Q: What does DFT-r2SCAN give for a defect pair of a vacancy on the silicon sublattice and a carbon antisite on the silicon site in 3C-CSi (space group No. 216) (3C polytype, charge -1, Cs symmetry, local vibrational mode: the 3rd highest of 3, mostly of atoms other than the defect's C, in a phonon gap)?
A: The weight in the mode's kinetic energy distribution (KED) of a single C at 1.69 Å from the defect C, highest of 3 such atoms is 0.56, the fraction of the mode's kinetic energy localized on the defect's C atom is 0.08, the mode kinetic energy fraction on the 2nd largest contributor of the 3 C neighbors 1.69 Å from the defect's C is 0.05 and the proportion of the mode's vibrational kinetic energy localized on one C neighbor 1.69 Å from the C of the defect (3rd highest of 3 such neighbors) is 0.04.

Task: estimate the DFT-r2SCAN result for a defect pair of a phosphorus antisite on the indium site and substitutional cadmium on the indium site in InP (charge +1, Cs symmetry, local vibrational mode: the 9th highest of 9 found about its light atoms, in a phonon gap) (remark: further local modes may be missing).
Answer: fraction of the mode's kinetic energy on one P atom 2.23 Å from the defect P atom 0.19, fraction of the mode's kinetic energy localized on the defect's P atom 0.18, weight in the mode's kinetic energy distribution (KED) of a single P at 2.27 Å from the defect P, highest of 3 such atoms 0.13, kinetic energy fraction of the mode localized on an In atom near the defect 0.09, mode kinetic energy fraction on the 2nd largest contributor of the 3 P neighbors 2.27 Å from the defect's P 0.03 and proportion of the mode's vibrational kinetic energy localized on one P neighbor 2.27 Å from the P of the defect (3rd highest of 3 such neighbors) 0.03

Q: What does DFT-r2SCAN give for a defect pair of substitutional scandium on the gallium site and substitutional boron on the gallium site in GaN (charge +1, Cs symmetry, local vibrational mode: the 4th highest of 8, mostly of atoms other than the defect's B, in a phonon gap)?
A: The squared amplitude of the normalised mass-weighted eigenvector on one N atom at a distance of 1.49 Å from the defect B is 0.50, the proportion of the vibrational mode's kinetic energy carried by an N neighbour 1.53 Å away from the B of the defect (greater share of 2 such neighbours) is 0.17, the fraction of the mode's kinetic energy on an N atom 1.53 Å from the defect's B (smaller fraction of 2 such atoms) is 0.10 and the kinetic energy fraction of the mode localized on a Sc atom near the defect is 0.08.

Task: estimate the DFT-r2SCAN result for B on Ga's site next to Te on As's site in zinc-blende GaAs (space group F-43m) (charge +1, C3v symmetry, local vibrational mode: the highest of 2, 2-fold degenerate).
Answer: fraction of the mode's kinetic energy localized on the defect's B atom 0.93, fraction of the mode's kinetic energy on an As atom 2.15 Å from the defect's B (largest fraction among 3 such atoms) 0.02, mode kinetic energy fraction on As at 2.15 Å from the defect B atom (2nd highest value among 3 such neighbors) 0.02 and fraction of the mode's kinetic energy on an As atom 2.15 Å from the defect's B (3rd largest fraction among 3 such atoms) 0.02

Q: What does DFT-r2SCAN give for N on O's site next to W on In's site in bixbyite In2O3 (space group Ia-3) (charge +2, C1 symmetry, local vibrational mode: the 6th highest of 6, mostly of atoms other than the defect's N, in a phonon gap) (remark: may lie within the host's longitudinal optical band)?
A: The squared amplitude of the normalised mass-weighted eigenvector on one O atom at a distance of 2.73 Å from the defect N is 0.10, the squared amplitude of the normalised mass-weighted eigenvector on one O atom at a distance of 2.87 Å from the defect N is 0.09, the kinetic energy fraction of the mode localized on an In atom near the defect is 0.09, the fraction of the mode's kinetic energy localized on the defect's N atom is 0.09, the squared amplitude of the normalised mass-weighted eigenvector on one In atom at a distance of 2.39 Å from the defect N is 0.06 and the squared amplitude of the normalised mass-weighted eigenvector on one O atom at a distance of 2.65 Å from the defect N is 0.05.

Q: What does DFT-r2SCAN give for a defect pair of substitutional nitrogen on the selenium site and substitutional lithium on the zinc site in SeZn (charge -1, C3v symmetry, local vibrational mode: the 2nd highest of 3, shared by the defect's N and Li, 2-fold degenerate) (remark: the cell may be too small)?
A: The fraction of the mode's kinetic energy localized on the defect's Li atom is 0.49, the fraction of the mode's kinetic energy localized on the defect's N atom is 0.40, the maximum kinetic energy distribution (KED) fraction among the 3 zinc atoms 1.98 Å from the defect's nitrogen is 0.02, the kinetic energy fraction of the mode localized on the 2nd largest contributor of the 3 Zn neighbors at 1.98 Å from the defect N is 0.02 and the 3rd largest fractional contribution to the mode kinetic energy among the 3 Zn neighbors 1.98 Å away from the N of the defect is 0.02.

Task: estimate the DFT-r2SCAN result for C on O's site next to W on Hf's site in HfZrO4 (space group Pc) (polar orthorhombic phase, Hf and Zr in alternate (001) planes, charge -1, at a 3-fold site of O, C1 symmetry, local vibrational mode: the only one, mainly a stretch of W-C).
Answer: fraction of the mode's kinetic energy localized on the defect's C atom 0.93 and kinetic energy fraction of the mode localized on a W neighbor at 1.80 Å from the defect C 0.03

Q: What does DFT-r2SCAN give for a defect pair of substitutional oxygen on the selenium site and substitutional chlorine on the selenium site in 2H-Se2W (space group No. 194) (2H polytype, at the measured lattice, charge 0, Cs symmetry, local vibrational mode: the 4th highest of 4, in a phonon gap)?
A: The fraction of the mode's kinetic energy localized on the defect's Cl atom is 0.37, the mode KE fraction on one W at 2.06 Å from defect O (higher of 2 values) is 0.13, the lower of the kinetic energy distribution (KED) fractions for the 2 tungsten atoms 2.06 Å from the defect's oxygen is 0.12, the kinetic energy fraction of the mode localized on a W neighbor at 2.03 Å from the defect O is 0.08 and the angle of the mode eigenvector to the crystallographic c axis at the defect's chlorine atom is 68 deg.

Q: What does DFT-r2SCAN give for lithium at an interstitial site in α-quartz O2Si (charge +1, C2 symmetry, local vibrational mode: the only one, mostly of atoms other than the defect's Li, in a phonon gap)?
A: The proportion of the vibrational mode's kinetic energy carried by an O neighbour 1.97 Å away from the Li of the defect (greater share of 2 such neighbours) is 0.19, the fraction of the mode's kinetic energy on an O atom 1.97 Å from the defect's Li (smaller fraction of 2 such atoms) is 0.18, the proportion of the vibrational mode's kinetic energy carried by an O neighbour 1.95 Å away from the Li of the defect (greater share of 2 such neighbours) is 0.16, the fraction of the mode's kinetic energy on an O atom 1.95 Å from the defect's Li (smaller fraction of 2 such atoms) is 0.14, the kinetic energy fraction of the mode localized on a Si neighbor at 2.55 Å from the defect Li is 0.06 and the kinetic energy fraction of the mode localized on a Si neighbor at 2.59 Å from the defect Li is 0.05.